HISS run on V_O near the HfO₂/Si(001) interface, 0.3 Å into the amorphous HfO2 from interface 1, the upper (001) face of Si against HfO2 (remark: one site in one model; one charge is only metastable; the defect moves or rebonds away from this site; a nearby site is lower; the same calculation in HSE06 missed its lab check) finished: transition level above valence band of Si (+1/0) = -0.37 eV
r2SCAN meta-GGA run on a Si dangling bond (backed by three O) near the interface of SiO2 on Si(001) (model 4), 3.8 Å into the amorphous SiO2 from interface 1 (remark: one site in one model; one charge is only metastable; the same calculation in HSE06 missed its lab check) finished: transition level above valence band of Si (+1/0) = 0.85 eV
TASK run on O vacancy near the interface of HfO₂/SiO₂ on the (110) surface of Si, in a-HfO₂, 0.9 Å from interface 2, the first SiO₂–HfO₂ interface, 3-fold Hf-coordinated site (remark: one site in one model; a lower structure may be missing; the same calculation in HSE06 missed its lab check) finished: transition level above valence band of Si (+2/0) = 0.69 eV
TASK run on dangling bond on an N atom bonded to two Si, near the Si₃N₄–Si(001) interface, in the amorphous Si₃N₄, 0.4 Å away from interface 1 (remark: one site in one model; the defect moves or rebonds away from this site; the same calculation in HSE06 missed its lab check) finished: transition level above valence band of Si (+1/0) = 0.02 eV, transition level above valence band of Si (0/-1) = 0.40 eV
TASK run on O_i close to the Si(001)–Si₄O₅N₂ boundary, 5.0 Å into the amorphous Si4O5N2 from interface 2, bonded to 1 N + 1 Si at charge 0, bonded to 2 Si at charge -2 (remark: one site in one model; its depth differs with its charge; the same calculation in HSE06 missed its lab check) finished: transition level above valence band of Si (0/-2) = 0.13 eV